ScYO<sub>3</sub> (111) (space group No. 73), O-terminated, with 2 O beneath, from the bulk band edges
functional: r2SCAN
EA: 1.71 eV

Cu<sub>2</sub>Ag<sub>2</sub>TeO<sub>6</sub> (110) (space group No. 12), Cu-terminated, with 2 O beneath, from the bulk band edges
functional: HSE06
EA: 4.05 eV

Cs2K4Fe2O5 (space group C2/m), (11-1) surface, ending in Cs over K, from the bulk band edges
functional: HSE06
EA: -0.72 eV

vacancy-ordered double perovskite Cs2SnCl6 (space group Fm-3m), (110) surface, ending in 2 Cl over Cs2SnCl2, from the bulk band edges
functional: r2SCAN+rVV10
EA: 4.59 eV

CuCa<sub>5</sub>O<sub>6</sub> (111) (space group No. 12), Ca<sub>2</sub>O<sub>2</sub>-terminated, with CaCuO<sub>2</sub> beneath, from the bulk band edges
functional: r2SCAN
EA: 2.48 eV

CdMg<sub>3</sub>S<sub>4</sub> (110) (space group No. 215), Mg<sub>2</sub>S<sub>2</sub>-terminated, with MgCdS<sub>2</sub> beneath, from the bulk band edges
functional: HSE06
EA: 3.26 eV

rhodonite (Mn<sub>4</sub>CaSi<sub>5</sub>O<sub>15</sub>), (01-1) surface plane, terminated by half a plane of O, with Mn (out of MnO), O (out of MnO), half a plane of O and Si beneath, from the bulk band edges
functional: r2SCAN+U
EA: 2.56 eV

orthorhombic TiBaO<sub>3</sub> (010), terminated by half a plane of O, with BaTiO beneath, from the bulk band edges
functional: r2SCAN
EA: 3.54 eV
lab value: TiBaO3 (P4mm): electron affinity = 3.82 eV

InAl3As4 (space group P-43m), (110) surface, ending in InAlAs2 over As, from the bulk band edges
functional: HSE06
EA: 3.44 eV

Lu2SiO5 (space group P21/c), (001) surface, ending in O over half a plane of Lu2Si2O2, O, O and O, from the bulk band edges
functional: r2SCAN
EA: 2.84 eV

In2Sn3S7 (space group P21/m), (100) surface, ending in S over SnS, from the bulk band edges
functional: r2SCAN
EA: 4.95 eV

delafossite YCuO2 (space group R-3m), (11-20) surface, ending in YCuO2 over YCuO2, from the bulk band edges
functional: HSE06
EA: 0.84 eV

DyP<sub>5</sub> (10-1) (space group No. 11), terminated by 2 P, with DyP<sub>2</sub> beneath, from the bulk band edges
functional: r2SCAN
remark: 4f levels left out
EA: 5.32 eV

HgCdS2 (space group Pna21), (010) surface, ending in HgCdS2 over HgCdS2, from the bulk band edges
functional: HSE06
EA: 4.89 eV

MgBi<sub>2</sub>S<sub>4</sub> (001) (space group No. 12), S-terminated, with Bi beneath, from the bulk band edges
functional: r2SCAN
EA: 3.48 eV

M-type TaLuO<sub>4</sub> (11-1) (space group No. 15), O-terminated, with Lu beneath, from the bulk band edges
functional: HSE06
EA: 0.82 eV